Simulation summary

[DFT (LDA)] ordered Cd0.5Zn0.5O (No. 33), (010) surface, 3.4 Å film: ionization potential = 6.54 eV
[DFT-r2SCAN] Mo2TiGe6 (No. 21), substitutional Si on the Ge site (next to 5 Ge, 2 Mo and 3 Ti), 1 in 24: lattice parameter a = 4.888 Å, unit-cell edge length b = 8.415 Å, c = 6.648 Å, ⟨dNN⟩ (dopant site, 10-fold coordination) = 2.709 Å, relative change in volume per atom = -0.472 %
[N12-SX] zircon-type CrTmO4 (remark: doubtful: the run may have ended in a false, metastable or unconverged electronic or spin state): largest on-site spin moment = 2.001 μB
[MACE-MPA-0+D3(BJ) (machine-learned potential)] ordered Bi2S0.5Te2.5 (No. 1), substitutional Cd on the Bi site (site 4 of 4), 1 in 12: substitution energy = 0.13 eV
[HSEsol] Cu4Pt, (001)-oriented film, about 7 Å thick, with Fe for the outermost Cu: average DOS within approximately ±0.2 eV of the Fermi level = 0.290 states/eV per atom, spin polarization near EF = -7.77 %, largest on-site spin moment = 3.416 μB
[HSE12s] Ga3ZnTi12 (No. 123), neutral vacancy on the Ti sublattice (site 2 of 5), 32-atom cell: average DOS within approximately ±0.4 eV of the Fermi level = 0.800 states/eV per atom
[HISS+SOC] RuCo3Si8 (Fmmm), Au substituting for Co (site 2 of 2), 1 in 6: average DOS within approximately ±0.4 eV of the Fermi level = 0.219 states/eV per atom
[DFT-PBEsol] TiHf4N4 (No. 87): lowest q = 0 optical phonon frequency ν_opt (minus sign if imaginary) = 136.9 cm⁻¹
[DFT-HSE06] ordered Mg0.25Cd0.25Zn0.5Te (No. 38), substitutional Hg on the Zn site, 1 in 8 (remark: doubtful: it includes the strain energy of another functional's geometry): substitution energy = 0.66 eV
[DFT-HSE06] ZnBa2O3 (No. 15), substitutional Ru on the Zn site, 1 in 4 (remark: doubtful: a missing or small moment may come from starting with too little spin, or none): total spin moment ms of the cell = 2 μB, largest on-site spin moment = 1.252 μB
[r2SCAN+rVV10] Cu3Si (C2/m), neutral Si vacancy, 32-atom cell, Cu-rich (remark: doubtful: it includes the strain energy of another functional's geometry): formation energy E_f = 0.70 eV
[DFT-HSE06] thallium nitrite (No. 152), (10-10) surface, 15.9 Å film (remark: doubtful: the cells may differ in a second way, such as a distortion that only some of them made, so their differences needn't come from the stated change): ionization potential = 6.04 eV
[DFT-r2SCAN] La2YB6 (R-3m): polycrystalline longitudinal sound velocity = 6.231 km s⁻¹, polycrystalline transverse sound velocity = 3.618 km s⁻¹, Debye characteristic temperature from elastic data = 503.1 K
[DFT-HSE06] In4S2Se3Te, sheet: lattice parameter a = 3.946 Å, unit-cell edge length b = 6.988 Å, vertical height h between the lowest and highest atoms = 6.853 Å
[HSE12s] indium phosphate (No. 82), (100) surface, 7.8 Å film: ionization potential = 9.88 eV
[r2SCAN+D3(BJ)] TiZr2N (No. 194), (10-10) surface, 11.0 Å film: vacuum work function = 3.44 eV
[DFT-HSE06] ordered AlP0.5As0.5 (No. 1), substitutional Si on the As site (site 4 of 4), 1 in 8: theoretical max. energy gap near EF = 1.705 eV, theoretical ε(lowest unoccupied) − ε(highest occupied) = 0.000 eV
[DFT-HSE06] MnSrF5 (No. 15), substitutional O on the F site (site 1 of 3), 1 in 20 (remark: not the ground state; doubtful: this method may have relaxed the cell to another structure than the given one): substitution energy = 2.97 eV
[DFT-HSE06] Zn2CdS3 (No. 44), (100) surface, 7.7 Å film: theoretical smallest direct gap = 3.188 eV
[TM] Zn2PN3 (No. 36), substitutional Pt on the Zn site, 1 in 12 (remark: doubtful: it includes the strain energy of another functional's geometry): substitution energy = 3.98 eV
[DFT-PBEsol] Al4CuPt3Ca2 (No. 115), neutral Al antisite on the Pt site (4-fold site), 30-atom cell (remark: doubtful: it relaxed to a cell whose proportions differ from the given one's by over 8%): average DOS within approximately ±0.4 eV of the Fermi level = 0.471 states/eV per atom
[MS0] LaLu3Ni4Sn2 (Amm2) (remark: doubtful: it includes the strain energy of another functional's geometry): excess enthalpy over a mechanical mixture of P4/mbm La2Ni2Sn and P4/mbm Lu2Ni2Sn = 19.13 meV/atom
[MS1] PtPd5ScMg (No. 24): average DOS within approximately ±0.4 eV of the Fermi level = 0.815 states/eV per atom
[r2SCAN+rVV10] SnSb2Te4 (No. 166), substitutional Li on the Sn site, 1 in 4: lattice parameter a = 4.297 Å, c = 41.50 Å, ⟨dNN⟩ (dopant site, 6-fold coordination) = 3.013 Å, relative change in volume per atom = -3.013 %